Calculated properties

YH3 (Fm-3m), +2.4% biaxial strain in the (001) plane, other dimensions held; DFT (PBEsol); E_strained − E_unstrained 5.748 meV per atom; ⟨σ∥⟩ (tension positive) 4.469 GPa
Ti-Co-Ir-Al compound TiCoIrAl (Pmmm), -2% (010) biaxial strain; SevenNet-l3i5 (machine-learned potential); E_strained − E_unstrained 11.10 meV per atom; ⟨σ∥⟩ (tension positive) -6.906 GPa
copper tantalum niobium telluride Cu₆TaNbTe₈ (P4̄2m), -1.6% (110) biaxial strain; DFT (PBEsol); E_strained − E_unstrained 3.260 meV per atom; ⟨σ∥⟩ (tension positive) -1.281 GPa
indium aluminum gallium selenide In₃Al₂GaSe₆, 2D form, uniaxial strain of +2.25% parallel to the shortest primitive vector; DFT (PBE); E_strained − E_unstrained 2.707 meV per atom; uniaxial stress (tension positive) 1.170 N/m
TiSi₂O₆ (C222), +0.75% (001) biaxial strain; DFT (PBEsol); E_strained − E_unstrained 0.488 meV per atom; ⟨σ∥⟩ (tension positive) 0.804 GPa
Tl₂CO₃ (thallium carbonate) (C2/m), +1.5% (010) biaxial strain; SevenNet-0 (machine-learned potential) (remark: doubtful: it relaxed to a cell whose proportions differ from the given one's by over 8%); E_strained − E_unstrained 0.697 meV per atom; ⟨σ∥⟩ (tension positive) 0.395 GPa
MoHfGaAlO₈ (Cm), ε_biax = +2.4% in the (010) plane, all other strains zero; DFT (PBEsol); E_strained − E_unstrained 15.47 meV per atom; ⟨σ∥⟩ (tension positive) 8.171 GPa
ordered Mg₀.₂₅Zn₀.₇₅O (P3m1), ε_biax = -3.6% in the (112̄0) plane, all other strains zero; rigid-ion Morse (force field); E_strained − E_unstrained 30.38 meV per atom; ⟨σ∥⟩ (tension positive) -12.37 GPa
wurtzite gallium nitride (P6₃mc), +3% (112̄0) biaxial strain; Stillinger-Weber (force field); E_strained − E_unstrained 24.41 meV per atom; ⟨σ∥⟩ (tension positive) 11.11 GPa
HfZrNbN3 (P-3m1), +3% biaxial strain in the (0001) plane; PET-OMat-S (machine-learned potential); E_strained − E_unstrained 24.25 meV per atom; ⟨σ∥⟩ (tension positive) 11.26 GPa
WMo (Cmmm), +0.8% biaxial strain in the (100) plane; CHGNet 0.3.0 (machine-learned potential); E_strained − E_unstrained 1.855 meV per atom; ⟨σ∥⟩ (tension positive) 2.215 GPa
Sn₄Cd₂S₃Se₃ (P2/m), ε_biax = +3% in the (100) plane, all other strains zero; DFT (PBEsol) (remark: doubtful); E_strained − E_unstrained 16.44 meV per atom
MoTiN₂O₂ (C2/m), -0.5% (010) biaxial strain; PET-OMat-S (machine-learned potential); E_strained − E_unstrained 0.541 meV per atom; ⟨σ∥⟩ (tension positive) -1.389 GPa
Hg5S4Te (I-4m2), +2% biaxial strain in the (100) plane; r2SCAN meta-GGA; E_strained − E_unstrained 5.114 meV per atom; ⟨σ∥⟩ (tension positive) 1.516 GPa
LiNO3 (R-3c), +0.75% uniaxial strain along [11-20]; PET-MAD-S 1.6 (machine-learned potential); E_strained − E_unstrained 0.172 meV per atom; tension-positive uniaxial stress 0.727 GPa
Sc₂Ge₂Te₅ (P3̄m1), uniaxially strained by -3% along [11̄00]; rev-vdW-DF2; E_strained − E_unstrained 5.595 meV per atom; tension-positive uniaxial stress -2.074 GPa
zinc-blende AlAs (F-43m), +0.5% biaxial strain in the (001) plane; GFN1-xTB (tight binding); E_strained − E_unstrained 0.246 meV per atom; ⟨σ∥⟩ (tension positive) 0.363 GPa
Zr3VC4 (Pm-3m), +2% biaxial strain in the (110) plane, other dimensions held; PET-OMat-S (machine-learned potential); E_strained − E_unstrained 15.71 meV per atom; ⟨σ∥⟩ (tension positive) 9.985 GPa
Ga₇P₄As₃ (R3), +1% (0001) biaxial strain; PET-MAD-S 1.6 (machine-learned potential); E_strained − E_unstrained 2.236 meV per atom; ⟨σ∥⟩ (tension positive) 1.627 GPa
ordered Ta₀.₅Nb₀.₅Co₂ (R3̄m), ε = -3% along [11̄00], all other strain components zero; PET-OMat-S (machine-learned potential); E_strained − E_unstrained 14.64 meV per atom; tension-positive uniaxial stress -12.92 GPa
ordered GaP₀.₅As₀.₅ (P4̄m2), sheared by +0.75% between the [110] and [001] axes; MACE-MPA-0 (machine-learned potential); E_strained − E_unstrained 0.197 meV per atom; stress in shear 0.379 GPa
Rh5B4 (P63/mmc), +1% uniaxial strain along [11-20]; MACE-MPA-0 (machine-learned potential); E_strained − E_unstrained 0.516 meV per atom; tension-positive uniaxial stress 1.520 GPa
zirconium platinum sulfide ZrPtS₄ (P2/m), uniaxially strained by -1.5% along [010]; DFT-LDA (remark: doubtful: it includes the strain energy of another functional's geometry); E_strained − E_unstrained 0.093 meV per atom
Fe-Co-Pt compound Fe₄Co₃Pt (P4/mmm), -1% (100) biaxial strain; PET-OMat-S (machine-learned potential); E_strained − E_unstrained 0.522 meV per atom; ⟨σ∥⟩ (tension positive) -0.595 GPa
Mn-Co-Ni compound MnCo₄Ni₃ (P4̄m2), uniaxially strained by +1% along [001]; MEAM (force field); E_strained − E_unstrained 0.533 meV per atom; tension-positive uniaxial stress 1.537 GPa
HgCd₃STe₃ (Pm), ε_biax = +1% in the (100) plane, all other strains zero; RPBE; E_strained − E_unstrained 1.878 meV per atom; ⟨σ∥⟩ (tension positive) 0.830 GPa
InSc2GaN4 (I-4m2), +3% shear strain between [100] and [001]; DFT (PBE); E_strained − E_unstrained 3.610 meV per atom; stress in shear 4.036 GPa
Mn-Ir-Al compound Mn₃Ir₂Al₃ (P6̄m2), uniaxially strained by -2% along [0001]; SevenNet-0 (machine-learned potential); E_strained − E_unstrained 3.901 meV per atom; tension-positive uniaxial stress -4.023 GPa
rock-salt cesium fluoride (Fm3̄m), +3% (001) biaxial strain; PET-MAD-S 1.6 (machine-learned potential); E_strained − E_unstrained 7.500 meV per atom; ⟨σ∥⟩ (tension positive) 1.343 GPa
TaWCN (Pm), +1.5% (001) biaxial strain; SevenNet-0 (machine-learned potential); E_strained − E_unstrained 7.702 meV per atom; ⟨σ∥⟩ (tension positive) 7.236 GPa
wurtzite aluminum nitride (P6₃mc), -0.5% (101̄0) biaxial strain; MEAM (force field); E_strained − E_unstrained 0.492 meV per atom; ⟨σ∥⟩ (tension positive) -1.507 GPa
cobalt nickel silicide CoNi₃Si₄ (R3), sheared by +2.25% between the [0001] and [112̄0] axes; PET-OMat-S (machine-learned potential); E_strained − E_unstrained 1.112 meV per atom; stress in shear 1.401 GPa